Simulation summary

SCAN+rVV10 predicts that a (100) surface slab of AgBS2 (film thickness ~13 Å, plane indexed on the ordered lattice) has an E_vac − E_VBM of 5.95 eV.
DFT-LDA gives the (010) face of YGe2NbO6 [#38] (thickness t = 6.2 Å) an E_vac − E_VBM of 6.45 eV.
r2SCAN meta-GGA predicts that the (010) surface of Cd4HgS5 [Imm2] (10.3 Å film) has an E_vac − E_VBM of 6.07 eV.
HSE06 hybrid DFT predicts that the (100) surface of La3SnSb2 [Immm] (9.0 Å film) has an E_vac − E_VBM of 3.77 eV.
r2SCAN meta-GGA gives the (11-20) face of Rb2NaMnH6 [#164] (thickness t = 8.9 Å) an E_vac − E_VBM of 1.95 eV.
r2SCAN meta-GGA gives Cl_Br in a sheet of ZrS2Br2 (x_Cl = 3.57%) (remark: doubtful: the result may have an error that comes from the set-up or the analysis) an E_vac − E_VBM of 6.44 eV.
HSE12s predicts that the (11-20) face of SrMg2P2 [#164] (thickness t = 10.7 Å) has an E_vac − E_VBM of 4.64 eV.
r2SCAN+rVV10 gives a 2D sheet of Sc2Sb2Se3Te3 [#8] (1 ML) (remark: doubtful) an E_vac − E_VBM of 5.08 eV.
r2SCAN meta-GGA predicts that the (11-20) surface of SrTiF6 [R-3m] (7.2 Å film) has an E_vac − E_VBM of 9.93 eV.
PBE0@PBE gives the (001) surface of wolframite-type MgWO4 [P2/c] (9.9 Å film) an E_vac − E_VBM of 8.78 eV.
r2SCAN+rVV10 predicts that the (001) face of Y2OS2 [#14] (thickness t = 10.1 Å) has an E_vac − E_VBM of 6.30 eV.
r2SCAN meta-GGA gives the (101) face of Tl2MnCl2Br4 [#139] (thickness t = 11.4 Å) an E_vac − E_VBM of 6.80 eV.
r2SCAN meta-GGA gives the (11-20) surface of MgCrF6 [P312] (7.2 Å film) an E_vac − E_VBM of 8.63 eV.
r2SCAN meta-GGA predicts that the (100) face of Pb3O4 (red lead) [#55] (thickness t = 10.2 Å) has an E_vac − E_VBM of 6.32 eV.
r2SCAN meta-GGA gives the (001) face of Zn2ZrF8 [#12] (thickness t = 8.5 Å) an E_vac − E_VBM of 8.53 eV.
MS0 predicts that the (11-20) face of Ca2AgAuAs2 [#187] (thickness t = 4.4 Å) has an E_vac − E_VBM of 4.02 eV.